Computed values

Calculations on gaseous PtCl2(CO)2⁻ (doublet, anion of: dicarbonyldichloroplatinum) with ωB97X-D3(BJ) yield a widest C–Pt–Cl angle of 174 deg and a ∠Cl–Pt–Cl of 92 deg. Calculations on an excess Al atom in non-crystalline La₂O₃ (charge state q = +3, electron chemical potential at midgap, average over the cells' most stable sites) with r²SCAN (remark: not checked against measurements; a learned potential made the glass; the glass settled further in some cells) yield a solution energy with respect to elemental bulk Al of -5.31 eV and an E_sol (ref. free Al atom) of -8.89 eV. Calculations on CH₃C(ads) → CH₂C(ads) + H(ads) on the Co(0001) surface with r2SCAN+rVV10//rev-vdW-DF2 (remark: the same calculation in rev-vdW-DF2 missed its lab check) yield an E_TS − E_IS, with the adsorbed reactant as initial state of 0.67 eV. Calculations on polar orthorhombic ZrO₂ containing Ce on 12.5% of the cation sites in a planar arrangement, adjacent cation planes normal to the a axis being filled in turn (mechanically free, Zr₂₈Ce₄O₆₄ cell, homogeneous polarization reversal along the pathway through the tetragonal polymorph) with r2SCAN+rVV10 yield a volume per cation at the transition state of 34.84 Å3 and a theoretical bandgap (at the transition state) of 2.5 eV. With r2SCAN+rVV10//rev-vdW-DF2, we obtain for *RuOF → *RuO + *F on Ru(0001) predosed with iodine to 5.9 atoms nm⁻² (slab cell with a surface area of 1.02 nm²) (remark: this method puts whole depositions too far uphill) a reaction energy for separately adsorbed reactants and products of -0.41 eV. Calculations on the aqueous conversion of [Ca(HPO4)(H2O)7] (dodecahedral, singlet, ligand bound by 1 phosphoryl O, protonated at phosphoryl O) to [Ca(HPO4)(H2O)6] (pentagonal bipyramidal, singlet, ligand bound by 1 phosphoryl O, protonated at phosphoryl O) (balanced by liquid water; ligand, in any protonation state: phosphate) with LC-ωPBE-D3(BJ)/SMD//B3LYP-D4 with no outer waters (remark: not checked against measurements) yield a standard Gibbs energy change at 25 °C of -9.6 kJ/mol. With GGA-PBEsol, we obtain for a SrTiO₃-based perovskite alloy with 1 Sc on the Ti sublattice and 1 F on the O sublattice per 4 formula units (lowest-energy config. found, stress = 0, SG P1, pseudocubic a ≤ b ≤ c) (remark: the same calculation in r2SCAN+rVV10 missed its lab check; functionals disagree on how polar it is; the cell is polar, so this may be a frozen ferroelectric's response; omits the quantum motion that keeps real SrTiO3 non-polar) a soft-mode frequency (E ∥ a) of 95 cm⁻¹, a soft-mode frequency along the b axis of 103 cm⁻¹, a soft phonon frequency for polarization along c of 136 cm⁻¹, a soft-mode dielectric strength normalised to the sum over all polar phonons (E ∥ a) of 0.46, a fraction of the b-axis ionic permittivity due to the soft mode of 0.23 and a soft-mode dielectric strength normalised to the sum over all polar phonons (E ∥ c) of 0.48. Calculations on SiHCl₃* dissociation to SiHCl₂* + Cl* on the NiSi(111) surface exposing both Ni and Si with harmonic transition-state theory on rev-vdW-DF2 (remark: this method missed its lab check on barriers; a lower path, on which other bonds change too, may exist) yield a log10 k_f(200 °C) in s⁻¹ of 5.7, a log10 k_f(300 °C) in s⁻¹ of 6.9, a log10 k_f(400 °C) in s⁻¹ of 7.7, a lg(k_rev/s⁻¹) at 300 °C, site-normalised, unit coverages of -5.0 and a reactive sticking coefficient at 300 °C (log10) of -5.8.